DFT results

Calculations on NiC2N2SeS [Cm] (spins up-up-down) with HSE06 (remark: doubtful) yield a total energy relative to the ferromagnetically initialised calculation of 12.55 meV per Ni atom.